Calculated properties

## Na2YBiTe4 (P2/m)
DFT-LDA results
remark: doubtful: it includes the strain energy of another functional's geometry
heat of formation: -0.91 eV atom⁻¹

## Pb-Cd-Bi compound Pb₂CdBi₂ (I4/mmm)
DFT (PBEsol) results
heat of formation: 0.22 eV atom⁻¹

## Fe-Co-Sn compound Fe₂Co₂Sn (R3̄m)
PET-OMat-S (machine-learned potential) results
heat of formation: 0.02 eV atom⁻¹

## W2VCr2N5 (R3m)
MS1 results
remark: doubtful: it includes the strain energy of another functional's geometry
heat of formation: -0.35 eV atom⁻¹

## HfPt₂Se₃Te₃ (P3m1)
rVV10 results
heat of formation: -0.47 eV atom⁻¹

## Ti-Cu-Ni compound Ti₅CuNi₂ (P4₂/mmc)
r2SCAN meta-GGA results
heat of formation: -0.12 eV atom⁻¹

## Li2CuPS4 (I-42m)
MS2 results
remark: doubtful: it includes the strain energy of another functional's geometry
heat of formation: -0.75 eV atom⁻¹

## manganese gallium aluminum nitride (Mn₄GaAlN₂) (P6̄m2)
r2SCAN meta-GGA results
remark: doubtful
heat of formation: -0.37 eV atom⁻¹